{"formula": "RuRh2NiAl4 (1 1 0)", "sg": "P4mm, tetragonal", "case": "10.5 Å thick layer", "xc": "SG4", "density of states N(E) averaged over approximately E_F ± 0.2 eV [states/eV per atom]": 0.397}
{"formula": "HfTiAuN (0 0 1)", "sg": "Cmcm, orthorhombic", "case": "8.6 Å thick layer", "xc": "TM", "density of states N(E) averaged over approximately E_F ± 0.2 eV [states/eV per atom]": 0.527}
{"formula": "Hf4AuGeN2", "sg": "P-6m2, hexagonal", "xc": "r²SCAN+SOC", "density of states N(E) averaged over approximately E_F ± 0.2 eV [states/eV per atom]": 0.335}
{"formula": "ZrPtGe", "sg": "P63mc", "case": "(11-20) surface, 8.6 Å film", "xc": "r²SCAN+SOC", "density of states N(E) averaged over approximately E_F ± 0.2 eV [states/eV per atom]": 0.446}
{"formula": "Rh8Co (1 1 0)", "sg": "I4/mmm, tetragonal", "case": "11.3 Å thick layer", "xc": "PBEsol", "remark": "not the ground state", "density of states N(E) averaged over approximately E_F ± 0.2 eV [states/eV per atom]": 1.569, "spin polarization P close to the Fermi level [%]": 3.78, "max. atomic spin moment m_s [μB]": 1.544}
{"formula": "YRuSn3", "sg": "I4mm", "case": "(100) surface, 9.3 Å film", "xc": "r2SCAN", "remark": "doubtful: the cells may differ in a second way, such as a distortion that only some of them made, so their differences needn't come from the stated change", "density of states N(E) averaged over approximately E_F ± 0.2 eV [states/eV per atom]": 0.506}
{"formula": "TaAu5 (1 1 0)", "sg": "C2/m, monoclinic", "case": "11.1 Å thick layer", "xc": "r2SCAN", "density of states N(E) averaged over approximately E_F ± 0.2 eV [states/eV per atom]": 0.449}
{"formula": "titanium monofluoride", "sg": "R-3m, rhombohedral", "xc": "HSE06+D3(BJ)", "density of states N(E) averaged over approximately E_F ± 0.2 eV [states/eV per atom]": 0.254, "mean magnitude of the group velocity on the Fermi surface [10⁵ m/s]": 1.406}
{"formula": "RhCo3 (0001)", "sg": "P6_3/mmc, hexagonal", "case": "6.1 Å thick layer", "xc": "HSE03", "remark": "doubtful: the cells may be in different spin or electronic states, so their differences needn't come from the stated change", "density of states N(E) averaged over approximately E_F ± 0.2 eV [states/eV per atom]": 0.472, "spin polarization P close to the Fermi level [%]": -60.79, "max. atomic spin moment m_s [μB]": 2.235}
{"formula": "Fe4Co", "sg": "P-3m1, trigonal", "xc": "HSE06", "density of states N(E) averaged over approximately E_F ± 0.2 eV [states/eV per atom]": 0.841}
{"formula": "Ca4Au2Ge (10-11)", "sg": "R-3m, rhombohedral", "case": "12.9 Å thick layer", "xc": "r²SCAN+rVV10", "density of states N(E) averaged over approximately E_F ± 0.2 eV [states/eV per atom]": 0.411}
{"formula": "Ag2GaS3 (0 1 0)", "sg": "Cc, monoclinic", "case": "17.9 Å thick layer", "xc": "LDA", "density of states N(E) averaged over approximately E_F ± 0.2 eV [states/eV per atom]": 0.630}
{"formula": "Co2Pd3", "sg": "R-3m, rhombohedral", "xc": "N12", "density of states N(E) averaged over approximately E_F ± 0.2 eV [states/eV per atom]": 1.258, "spin polarization P close to the Fermi level [%]": -51.34, "max. atomic spin moment m_s [μB]": 1.785}
{"formula": "NbNi4P2 (0 0 1)", "sg": "P4_2/mnm, tetragonal", "case": "3.5 Å thick layer", "xc": "SOGGA", "density of states N(E) averaged over approximately E_F ± 0.2 eV [states/eV per atom]": 0.862}
{"formula": "Y2Cu2Ga (1 0 0)", "sg": "Cmmm, orthorhombic", "case": "8.1 Å thick layer", "xc": "PBEsol", "density of states N(E) averaged over approximately E_F ± 0.2 eV [states/eV per atom]": 0.855}
{"formula": "HfRhAs", "case": "(10-10) film, about 11 Å thick (on the ordered crystal's own axes)", "xc": "HSE06", "density of states N(E) averaged over approximately E_F ± 0.2 eV [states/eV per atom]": 0.425}
{"formula": "Mn2Ga2Si", "sg": "P-3m1", "case": "(0001) surface, 10.0 Å film", "xc": "PBEsol", "density of states N(E) averaged over approximately E_F ± 0.2 eV [states/eV per atom]": 0.567, "spin polarization P close to the Fermi level [%]": 7.39, "max. atomic spin moment m_s [μB]": 2.789}
{"formula": "YCuSi", "sg": "P-6m2", "case": "(11-20) surface, 4.1 Å film", "xc": "TM", "density of states N(E) averaged over approximately E_F ± 0.2 eV [states/eV per atom]": 0.587}
{"formula": "Sr2PdIn2 (0 1 0)", "sg": "C2/m, monoclinic", "case": "8.8 Å thick layer", "xc": "LDA", "density of states N(E) averaged over approximately E_F ± 0.2 eV [states/eV per atom]": 0.687}
{"formula": "Cs2NaTiBr6", "sg": "Fm-3m", "case": "(110) surface, 15.4 Å film", "xc": "r2SCAN", "remark": "doubtful: the run may have ended in a false, metastable or unconverged electronic or spin state", "density of states N(E) averaged over approximately E_F ± 0.2 eV [states/eV per atom]": 0.352, "spin polarization P close to the Fermi level [%]": 100}
{"formula": "MgPd5Zn2 (1 0 0)", "sg": "I4/mmm, tetragonal", "case": "6.1 Å thick layer", "xc": "vdW-DF-C09", "remark": "doubtful", "density of states N(E) averaged over approximately E_F ± 0.2 eV [states/eV per atom]": 0.324}
{"formula": "Fe4Pt3Ni", "sg": "P4/mmm", "case": "(110) surface, 3.8 Å film", "xc": "PBEsol", "density of states N(E) averaged over approximately E_F ± 0.2 eV [states/eV per atom]": 1.023, "spin polarization P close to the Fermi level [%]": -55.41, "max. atomic spin moment m_s [μB]": 3.092}
{"formula": "CoCuSn4 (1 0 1)", "sg": "P4/mmm, tetragonal", "case": "14.4 Å thick layer", "xc": "LDA", "density of states N(E) averaged over approximately E_F ± 0.2 eV [states/eV per atom]": 0.511}
{"formula": "TaRh", "case": "(001)-oriented film, thickness ≈ 11 Å, indexed as {0001} in the underlying hexagonal cell, Co substituted for the outermost Rh", "xc": "LDA", "density of states N(E) averaged over approximately E_F ± 0.2 eV [states/eV per atom]": 1.099}